Relaxed structures from a DFT study of the aqueous oxidation of the Si-Si bond of SiH2(NH2)-SiH3 (a cluster model of silicon-rich nitride) by H2O2; 3 further explicit waters, multistep oxidation

They can include metastable forms and fragments. Learned potentials proposed many of the starting structures.

The reactants' complex (15 H, 1 N, 5 O and 2 Si atoms, singlet), relaxed in B3LYP-D4 in a continuum of water:
23
pbc="F F F"
N -1.429 0.086 -2.162
Si -0.28 1.407 -2.023
Si 1.827 0.526 -1.485
O -2.416 -0.35 0.991
O -1.696 -1.29 0.17
O -0.556 1.276 2.027
O 0.496 -2.411 1.385
O 1.527 -0.314 2.786
H -2.391 0.372 -2.367
H -1.175 -0.634 -2.844
H -0.173 2.225 -3.265
H -0.776 2.299 -0.944
H 2.826 1.626 -1.427
H 1.803 -0.165 -0.172
H 2.258 -0.447 -2.525
H -1.695 0.236 1.363
H -1.581 -0.791 -0.708
H 0.251 0.764 2.293
H -0.249 1.909 1.36
H 0.148 -3.126 1.94
H -0.297 -2.011 0.953
H 1.22 -1.121 2.299
H 2.36 -0.066 2.357

The products' complex (15 H, 1 N, 5 O and 2 Si atoms, singlet), relaxed in B3LYP-D4 in a continuum of water:
23
pbc="F F F"
N 2.851 -0.211 -0.364
Si 1.041 0.219 0.537
Si -1.367 1.986 1.336
O -0.483 0.602 1.337
O 1.189 -0.211 -3.412
O 0.365 -0.505 -0.815
O -2.332 -1.056 -0.803
O -2.08 -1.544 1.912
H 3.633 0.116 0.212
H 2.95 0.235 -1.282
H 1.486 1.635 0.439
H 1.519 -0.644 1.643
H -2.698 1.69 1.921
H -1.552 2.512 -0.043
H -0.711 3.045 2.148
H -2.533 -1.829 -1.352
H -1.552 -2.327 2.129
H -2.376 -1.378 0.128
H -0.613 -0.646 -0.804
H 0.824 0.635 -3.709
H 2.987 -1.216 -0.508
H -1.427 -0.806 1.83
H 0.879 -0.302 -2.479

An intermediate (15 H, 1 N, 5 O and 2 Si atoms, singlet), relaxed in B3LYP-D4 in a continuum of water:
23
pbc="F F F"
N 1.046 -3.427 1.109
Si 0.472 -1.391 0.872
Si 1.643 -1.362 -1.172
O 0.868 1.246 0.771
O -0.207 0.27 0.788
O -2.601 1.491 0.975
O 0.348 2.566 -1.512
O -2.304 3.128 -1.188
H 0.686 -3.78 2.001
H 2.061 -3.567 1.132
H 1.253 -1.175 2.116
H -0.919 -1.91 0.942
H 1.221 -0.25 -2.064
H 3.112 -1.233 -0.949
H 1.438 -2.637 -1.916
H -0.616 2.795 -1.457
H -2.449 4.051 -0.933
H -1.722 1.029 0.97
H -2.649 1.935 1.835
H 0.418 1.937 -2.246
H 0.694 1.728 -0.087
H 0.677 -4.045 0.38
H -2.473 2.6 -0.366

An intermediate (15 H, 1 N, 5 O and 2 Si atoms, singlet), relaxed in B3LYP-D4 in a continuum of water:
23
pbc="F F F"
N 0.435 -1.722 1.281
Si 1.956 -0.759 0.83
Si 1.477 1.377 0.014
O -0.471 1.057 0.065
O -0.987 0.781 1.394
O -2.004 3.194 -0.686
O -1.747 -0.502 -1.715
O -0.702 -2.893 -1
H 0.592 -2.44 2
H 0.018 -2.207 0.444
H 2.646 -1.654 -0.132
H 2.741 -0.748 2.091
H 1.15 1.601 -1.427
H 1.258 2.423 1.059
H 3.004 1.624 -0.129
H -1.426 2.426 -0.45
H -0.282 -1.066 1.636
H -0.774 1.592 1.892
H -1.724 3.443 -1.579
H -2.697 -0.414 -1.549
H -1.307 0.078 -1.035
H -1.121 -2.06 -1.342
H -0.036 -3.133 -1.662

An intermediate (15 H, 1 N, 5 O and 2 Si atoms, singlet), relaxed in B3LYP-D4 in a continuum of water:
23
pbc="F F F"
N -1.697 -2.841 -1.113
Si -0.667 -1.487 0.242
Si -1.272 0.295 -1.172
O 2.778 0.373 -0.461
O 2.804 -0.025 0.927
O 0.11 2.286 1.721
O 2.038 2.94 -0.087
O 0.186 -0.425 1.413
H -1.626 -3.797 -0.753
H -1.298 -2.853 -2.057
H -1.644 -2.022 1.223
H 0.503 -2.331 -0.104
H -1.858 -0.167 -2.46
H -2.289 1.152 -0.499
H -0.107 1.162 -1.487
H 1.286 2.783 0.54
H -2.696 -2.641 -1.216
H 1.84 -0.204 1.119
H -0.792 2.606 1.566
H 1.631 3.315 -0.882
H 2.541 1.341 -0.399
H 0.061 1.301 1.618
H 0.17 -0.763 2.322
